First-principles data

Calculations on the etch step F2(g) → F (on the site's neighbour Ge) + F (on the site's neighbour Ge), with the surface's Ge-Ge parted (the first reaction of F2 near the Si-Ge back bond of (*Ge)(*GeH)(*Si)SiH) on (100)-oriented Si0.5Ge0.5 with a 2×1 surface whose dimer atoms each carry one H (at a site with one Si that starts bonded to H at 1.49, Si at 2.36, Ge at 2.40 and Ge at 2.45 Å, 1.22 nm² cell) with HSE06-D3(BJ)//r²SCAN+rVV10 (remark: its k-points omit Γ, so the gap may be too wide; one random arrangement of the alloy) yield a calculated energy gap Eg of the thin slab with its surface states prior to the reaction of 2.07 eV, a highest occupied level of the slab relative to the vacuum level before reaction of -5.26 eV and a LUMO level of the slab before the etch step (E_vac = 0) of -3.19 eV.
With r²SCAN+rVV10, we obtain for the etch step (*O)2SiCl2 + HCl(g) → (*O)SiCl3 + *OH (HCl breaking the Si-O back bond; once the site has reacted with 1 HCl) on OH-functionalized amorphous SiO2 at 4.1 OH/nm² (at the Si that starts bonded to O at 1.60, O at 1.61, Cl at 2.03 and Cl at 2.04 Å, whose 1.61 Å bond breaks, 1.45 nm² cell) (remark: one patch of a glass that a learned potential made; one site of one small amorphous model; the surface is metastable, as it has a lower form) a calculated energy gap Eg of the thin slab with its surface states prior to the reaction of 6.35 eV, a calculated band gap of the thin slab at the transition state, including surface states of 5.46 eV and a calculated gap between the highest occupied and lowest unoccupied levels of the thin slab with adsorbed products, including surface states of 6.40 eV.
With HSE06-D3(BJ)//r²SCAN+rVV10, we obtain for the etch step (*N)2(*NH)SiCl + HF(g) → (*N)2(*NH)SiF + HCl(g) (HF replacing Cl) on β-Si3N4(0001) (Cl: 6.0 nm⁻², NH: 6.0 nm⁻²) (1.50 nm² cell) (remark: one edge is a state of the slab's back) a calculated energy gap Eg of the thin slab with its surface states prior to the reaction of 4.97 eV, a highest occupied level of the slab relative to the vacuum level before reaction of -7.06 eV, a LUMO level of the slab before the etch step (E_vac = 0) of -2.09 eV, a calculated band gap of the thin slab at the transition state, including surface states of 4.11 eV, a calculated HOMO–LUMO gap of the thin slab after the step (including surface states, any gaseous product removed) of 4.97 eV and a slab HOMO energy vs. vacuum after reaction, with any gas-phase product removed of -7.06 eV.
With HSE06-D3(BJ)//r²SCAN+rVV10, we obtain for the etch step *TiF2 + HF(g) → *TiF2-F + H (on 1 F) (HF splitting its H-F bond) on fluorinated anatase TiO2(101), with 5.2 terminal F and 5.2 bridging F per nm² (1.16 nm² cell) a calculated energy gap Eg of the thin slab with its surface states prior to the reaction of 4.07 eV, a highest occupied level of the slab relative to the vacuum level before reaction of -10.55 eV, a LUMO level of the slab before the etch step (E_vac = 0) of -6.48 eV and a calculated band gap of the thin slab at the transition state, including surface states of 4.07 eV.
Calculations on the etch step H2O2(g) → H2O (near the surface, with no covalent bond to it) + O (on the site's own Si and its neighbour Si), with the surface's Si-Si (the named bond) parted (the first reaction of H2O2 near the Si-Si chain bond of (*Si)(*SiH)SiF2; once the site has reacted with 1 HF) on (110) surface of silicon with every outermost atom terminated by a single hydrogen atom (1.25 nm² cell) with r²SCAN+rVV10 (remark: its k-points omit Γ, so the gap may be too wide) yield a calculated energy gap Eg of the thin slab with its surface states prior to the reaction of 2.05 eV, a calculated band gap of the thin slab at the transition state, including surface states of 1.39 eV and a calculated gap between the highest occupied and lowest unoccupied levels of the thin slab with adsorbed products, including surface states of 2.06 eV.
Calculations on the etch step (*Ge)2GeF2 + HF(g) + NH3(g) → (*Ge)GeF3 + *GeH + NH3(g) (HF breaking the Ge-Ge back bond, with NH3 as the proton's relay; once the site has reacted with 1 HF) on Ge(111), with one H on each top Ge atom (1.25 nm² cell) with r²SCAN+rVV10 (remark: its k-points omit Γ, so the gap may be too wide) yield a calculated energy gap Eg of the thin slab with its surface states prior to the reaction of 1.55 eV and a calculated HOMO–LUMO gap of the thin slab after the step (including surface states, any gaseous product removed) of 1.47 eV.
Calculations on a neutral Ge atom on Si's site in H-covered 4H-SiC(11-20) (1.07 nm² cell) with HSE06-D3(BJ)//r²SCAN+rVV10 (remark: its k-points omit Γ, so the gap may be too wide) yield a calculated gap of the thin slab with its surface states (with Ge in the third atomic layer) of 4.13 eV, a highest occupied level of the slab (with Ge in the third atomic layer, relative to vacuum) of -5.83 eV, a lowest unoccupied level of the slab (with Ge in the third atomic layer, relative to vacuum) of -1.70 eV, a calculated gap of the thin slab with its surface states (with Ge in the fourth atomic layer) of 4.13 eV, a highest occupied level of the slab (with Ge in the fourth atomic layer, relative to vacuum) of -5.82 eV and a lowest unoccupied level of the slab (with Ge in the fourth atomic layer, relative to vacuum) of -1.69 eV.
With HSE06-D3(BJ)//r²SCAN+rVV10, we obtain for a neutral C atom on N's site in bare (11-20) face of AlN (1.07 nm² cell) (remark: its k-points omit Γ, so the gap may be too wide) a calculated gap of the thin slab with its surface states (with C in the third atomic layer) of 1.77 eV, a highest occupied level of the slab (with C in the third atomic layer, relative to vacuum) of -6.19 eV, a lowest unoccupied level of the slab (with C in the third atomic layer, relative to vacuum) of -4.42 eV, a calculated gap of the thin slab with its surface states (with C in the fourth atomic layer) of 1.78 eV, a highest occupied level of the slab (with C in the fourth atomic layer, relative to vacuum) of -6.37 eV and a lowest unoccupied level of the slab (with C in the fourth atomic layer, relative to vacuum) of -4.59 eV.
Calculations on the reaction O-GaCl2* + H2O → O-GaCl(OH)* + HCl (co-reactant's ligand exchange; following O-H* + GaCl3 → O-GaCl2* + HCl; the grafted Ga is bonded to one O and one OH of the surface) on InGaZnO4 (amorphous, OH coverage 6.9 nm⁻²) (1.16 nm² cell) with r²SCAN+rVV10 (remark: one patch of a glass that a learned potential made) yield a calculated initial band gap Eg of the thin slab with its surface states of 2.18 eV, a calculated thin-slab band gap including surface states at the transition state of 2.18 eV and a calculated post-reaction bandgap of the thin slab with surface states included and any volatile product desorbed of 2.18 eV.
Calculations on the etch step *AlF + *NH + HF(g) + HF(g) → *AlF-F + *NH-H + HF(g) (HF splitting its H-F bond over AlF and NH, with a second HF as the proton's relay) on AlN(10-10) surface with one terminal Al-F bond per top-layer Al and one terminal N-H bond per top-layer N (0.93 nm² cell) with HSE06-D3(BJ)//r²SCAN+rVV10 yield a calculated energy gap Eg of the thin slab with its surface states prior to the reaction of 6.05 eV, a highest occupied level of the slab relative to the vacuum level before reaction of -9.18 eV, a LUMO level of the slab before the etch step (E_vac = 0) of -3.14 eV, a calculated band gap of the thin slab at the transition state, including surface states of 6.00 eV, a calculated HOMO–LUMO gap of the thin slab after the step (including surface states, any gaseous product removed) of 6.00 eV and a slab HOMO energy vs. vacuum after reaction, with any gas-phase product removed of -9.05 eV.
Calculations on the etch step NF3(g) → F (on 1 Mg) + NF2 (on 3 Mg and 1 O) (NF3 breaking its N-F bond) on clean MgO(100) surface (1.41 nm² cell) with HSE06-D3(BJ)//r²SCAN+rVV10 yield a calculated energy gap Eg of the thin slab with its surface states prior to the reaction of 4.86 eV, a highest occupied level of the slab relative to the vacuum level before reaction of -6.12 eV, a LUMO level of the slab before the etch step (E_vac = 0) of -1.26 eV, a calculated band gap of the thin slab at the transition state, including surface states of 2.96 eV and a calculated gap between the highest occupied and lowest unoccupied levels of the thin slab with adsorbed products, including surface states of 4.56 eV.
Calculations on the etch step *NH + HBr(g) → Br (on 1 Ga) + *NH-H (HBr splitting its H-Br bond) on GaN(10-10) surface with one terminal Ga-F bond per top-layer Ga and one terminal N-H bond per top-layer N (0.99 nm² cell) with HSE06-D3(BJ)//r²SCAN+rVV10 yield a calculated energy gap Eg of the thin slab with its surface states prior to the reaction of 3.85 eV, a highest occupied level of the slab relative to the vacuum level before reaction of -8.71 eV, a LUMO level of the slab before the etch step (E_vac = 0) of -4.86 eV, a calculated band gap of the thin slab at the transition state, including surface states of 3.75 eV and a calculated gap between the highest occupied and lowest unoccupied levels of the thin slab with adsorbed products, including surface states of 3.85 eV.